{"compound": "(-111)-oriented monoclinic HfO2 after surface hydroxylation (2.3 × 10¹⁴ terminal and 2.3 × 10¹⁴ bridging OH groups/cm²)", "system": "N atom (bonded to 2 N, and to Hf of the surface) of intact adsorbed benzotriazole, coverage 0.76 per nm²", "method": "HSE06 ΔSCF on r²SCAN+rVV10 geometries", "remark": "not checked against measurements", "core-level N 1s binding-energy shift (relative to N bonded to 2 N in gaseous benzotriazole) [eV]": -0.11}
{"compound": "appearance of F⁺ from gaseous SiFCl2Br under electron impact (co-products: SiCl2Br + 2 e⁻)", "method": "B2GP-PLYP-D3(BJ)//ωB97X-D3(BJ)", "remark": "not checked against measurements", "E_th (thermochemical, 0 K) [eV]": 23.83}
{"compound": "hydroxylated α-Al2O3(0001) (15.3 bridging OH per nm²) with adsorbed TaBr5", "system": "coverage 0.73 per nm², intact", "method": "r²SCAN+rVV10", "remark": "at best metastable, as a reacted form is lower in r2SCAN+rVV10; a bond of the surface opens", "shortest bond length between an Ta atom of the adsorbate and an O atom of the surface [Å]": 2.02, "closest H···Br hydrogen-bonding contact, surface O-H as donor [Å]": 2.23, "largest change in bromine-tantalum bond length on adsorption [Å]": 0.139}
{"compound": "(10-12)[1-210] symmetrical tilt boundary in hexagonal close-packed hafnium", "method": "r²SCAN + Landauer transport", "remark": "this method missed its lab check", "AR [fΩ m²]": 1.04, "electron reflection coefficient R (mean) [%]": 36.4, "Landauer conductance per unit area [×10¹⁵ S/m²]": 0.3500}